Computed values

We ran DFT-HSE06 on neutral Pb_{Sr} in strontium lead oxide Sr₄PbO₅ in I4 (30-atom cell, from the pure elements) and found that its defect formation enthalpy ΔHf is 3.83 eV.

We ran DFT-r2SCAN on neutral V_{Zr} (site 1 of 2) in ordered Zr₀.₇₅Ti₀.₂₅N in I4/mmm (32-atom cell, from the pure elements) and found that its defect formation enthalpy ΔHf is 3.16 eV.

When neutral V_{Se} (site 2 of 8) in ordered Ta₀.₅Nb₀.₅WSe₄ in P3m1 (36-atom cell, from the pure elements) is calculated with DFT-r2SCAN (remark: doubtful: it includes the strain energy of another functional's geometry), the defect formation enthalpy ΔHf is 3.50 eV.

When neutral K_{Na} in ordered K₀.₅Na₀.₅MgP in P4mm (24-atom cell, from the pure elements) is calculated with DFT-PBEsol, the defect formation enthalpy ΔHf is -0.17 eV.

We ran DFT-r2SCAN on neutral Pt_{S} in La₆PtSe₃S₂ in P1̄ (36-atom cell, from the pure elements) and found that its defect formation enthalpy ΔHf is 2.70 eV.

When neutral V_{Ga} (site 3 of 5) in ordered Ga₀.₈₇₅Al₀.₁₂₅Sb in Pmm2 (32-atom cell, from the pure elements) is calculated with DFT-r2SCAN, the defect formation enthalpy ΔHf is 2.42 eV.

We ran SCAN+rVV10 on neutral V_{Sb} (next to 4 Ga) in ordered Ga₀.₈Al₀.₂As₀.₄Sb₀.₆ in Cm (30-atom cell, from the pure elements) (remark: doubtful: it includes the strain energy of another functional's geometry) and found that its defect formation enthalpy ΔHf is 3.14 eV.

When neutral Hᵢ in copper iron sulfide CuFe₂S₃ in Pnma (24-atom cell, from the pure elements) is calculated with DFT-r2SCAN (remark: doubtful: the cells may be in different spin or electronic states, so their differences needn't come from the stated change), the defect formation enthalpy ΔHf is -2.16 eV.

We ran MACE-MPA-0 (machine-learned potential) on neutral Ca_{Au} (next to 12 Au) in CaAu₇ intermetallic in Fm3̄m (32-atom cell, Ca-rich) and found that its defect formation enthalpy ΔHf is -2.50 eV.

We ran SevenNet-0 (machine-learned potential) on neutral V_{Nb} (site 1 of 2) in titanium niobium tungsten carbide TiNb₄WC₄ in P1̄ (30-atom cell, from the pure elements) and found that its defect formation enthalpy ΔHf is 3.38 eV.

When neutral V_{Nb} (3-fold site) in Nb₅B₂As in Fmmm (32-atom cell, from the pure elements) is calculated with PET-OMAD-S (machine-learned potential), the defect formation enthalpy ΔHf is 3.22 eV.

When a neutral O interstitial in TiTa5W6 in C2/m (24-atom cell, from the pure elements) is calculated with GAM (remark: doubtful: it includes the strain energy of another functional's geometry), the defect formation enthalpy ΔHf is -1.20 eV.

We ran DFT-r2SCAN on neutral Cᵢ in Cu₃Sn intermetallic in I4/mmm (32-atom cell, Sn-rich) and found that its defect formation enthalpy ΔHf is 3.19 eV.

We ran DFT-r2SCAN on neutral V_{Ge} in half-Heusler TiPdGe (48-atom cell, from the pure elements) and found that its defect formation enthalpy ΔHf is 4.07 eV.

When a neutral Se-on-B antisite in BPSe4 in I-4 (30-atom cell, from the pure elements) is calculated with MACE-MPA-0 (machine-learned potential), the defect formation enthalpy ΔHf is 0.94 eV.

We ran r2SCAN+D3(BJ) on a neutral Pt vacancy (4-fold site) in Ca2RhPt3Ga4 in P-4m2 (30-atom cell, from the pure elements) and found that its defect formation enthalpy ΔHf is 2.27 eV.

When neutral Mo_{Zr} (site 2 of 2) in hafnium zirconium molybdenum carbide Hf₂Zr₂MoC₅ in R3m (30-atom cell, from the pure elements) is calculated with DFT-HSE06 (remark: doubtful: it includes the strain energy of another functional's geometry), the defect formation enthalpy ΔHf is 2.37 eV.

When neutral Si_{Ru} in strontium ruthenium silicide SrRuSi₃ in I4mm (25-atom cell, from the pure elements) is calculated with DFT-PBEsol, the defect formation enthalpy ΔHf is 0.88 eV.

We ran DFT-r2SCAN on neutral V_{Sc} in barium scandium tungsten oxide Ba₃Sc₂WO₉ in P3̄m1 (30-atom cell, from the pure elements) and found that its defect formation enthalpy ΔHf is 14.03 eV.

We ran DFT-HSE06 on neutral V_{Cu} (site 1 of 2) in yttrium copper silicide Y₂Cu₃Si in Fmmm (36-atom cell, from the pure elements) (remark: doubtful: it includes the strain energy of another functional's geometry) and found that its defect formation enthalpy ΔHf is 0.98 eV.

We ran MS-PBEl on neutral V_{Si} (site 2 of 2) in sodium palladium silicide NaPd₃Si₂ in Imm2 (36-atom cell, from the pure elements) (remark: doubtful: it includes the strain energy of another functional's geometry) and found that its defect formation enthalpy ΔHf is 2.07 eV.

When a neutral Al-on-P antisite (site 2 of 4) in Al2PAs in R3m (48-atom cell, from the pure elements) is calculated with DFT-PBEsol, the defect formation enthalpy ΔHf is 4.17 eV.

We ran DFT-PBEsol on a neutral Ni vacancy in SrNiO3 in Pm-3m (40-atom cell, from the pure elements) (remark: doubtful) and found that its defect formation enthalpy ΔHf is 4.35 eV.

When neutral Co_{In} in ScCoCuIn intermetallic in F4̄3m (32-atom cell, from the pure elements) is calculated with DFT-r2SCAN, the defect formation enthalpy ΔHf is 1.27 eV.